Computed values

Compound & Symmetry & Case & Theory & Remark & Result \\
\hline
amorphous InGaZnO4 of low density (5.24 g/cm³) & - & In atom (bonded to 5 O; 3.95 Å from the defect) at an O vacancy (charge +2; the missing O was bonded to 2 In and 2 Zn; nearest metals Zn at 2.3 Å, In at 2.5 Å, Zn at 3.1 Å, Ga at 3.3 Å and In at 3.3 Å) & r²SCAN & not checked against measurements; a learned potential made the glass; without the cell's charged background, about 0.2 eV higher per unit of positive charge; with the core hole its sign may differ & initial-state In 1s binding-energy shift (relative to its element's mean in the defect-free film) 0.13 eV; initial-state In 1s binding-energy shift (relative to the same atom without the defect) -0.22 eV \\
α-quartz SiO2 & P3221 & F on O's site next to P on Si's site, charge +1, spin 1/2, about C1 symmetry & PBEsol on HSE06 geometries & this charge is never the stable one & net spin on all the F atoms 0.00 electrons; net spin on all the O atoms 0.45 electrons; net spin on all the P atoms 0.53 electrons; net spin on all the Si atoms 0.01 electrons \\
a-HfO$_2$ (6.7 OH/nm²) & - & band of the O-H stretch of OH bonded to two Hf (the 2nd highest in wavenumber of 3 such; 2 modes per cell), supercell cross-section 1.2 nm² & r²SCAN+rVV10 & such values missed their lab check in r2SCAN+rVV10; one small patch, and a learned potential made the glass & harmonic wavenumber of the band's lowest mode 3808 cm-1; harmonic wavenumber of the band's highest mode 3816 cm-1 \\